Computed values

vacuum-separated ZrO2 (001) slab containing 6 cation planes and constructed from the antipolar orthorhombic structure (space group Pbca), Miller indices refer to a 10.1 × 5.3 × 5.1 Å cell, 2 O per 53 Å² cell on each surface replaced by 2 F each by one-shot HSE06 on r2SCAN+rVV10 orbitals and geometries (remark: this method missed its lab check; the k-mesh can miss a band edge) → ionisation energy (from the bulk band edge, mean of both faces) 9.17 eV
free-standing SnO2 in the rutile structure (P42/mnm, (110) slab, thickness = 4 cation layers), 2×1 supercell of 43 Å², on each face 1 O sites each replaced by 2 Cl by r2SCAN+rVV10 (remark: not checked against measurements) → surface stress along the cell's 6.40 Å edge (positive if tensile) -0.05 N/m, surface stress perpendicular to the cell's 6.40 Å edge (positive if tensile) -0.67 N/m, magnitude of the shear surface stress along the cell's 6.40 Å edge 0.00 N/m